DFT results

Task: estimate the r²SCAN+rVV10 result for the reaction O-InMe2* + OH → O-InMe(OH)* + Me (ligand's substitution by a radical; following O-H* + InMe3 → O-InMe2* + CH4; the grafted In is bonded to one O and one OH of the surface) on α-cristobalite SiO2(101) slab with 4.9 single Si–OH groups per square nanometer of surface (A_cell = 1.63 nm²).
Answer: highest occupied level of the slab relative to the vacuum level before the reaction -6.59 eV, pre-reaction slab LUMO (vs. vacuum) -1.40 eV, energy of the slab's highest occupied state with respect to vacuum after reaction and desorption of any gaseous byproduct -7.23 eV and slab LUMO energy relative to vacuum after the reaction step (any gaseous product removed) -1.72 eV